- UFe₂Si₂ (I4/mmm): PBEsol+SOC density of states within about 0.2 eV of the Fermi level 1.072 states/eV per atom, largest spin moment on one atom 0.132 μB, largest orbital moment on one atom, in size 0.156 μB
- KRhBr₆ (R-3): r²SCAN density 4.569 g/cm³, mean distance to the nearest neighbour 2.603 Å, lattice constant a 9.406 Å, lattice constant c 8.841 Å, mean distance from the Br site to its first shell of neighbours 2.468 Å